ZnHgS2 [P-4m2] | HSE06@PBE | calculated band gap 1.57 eV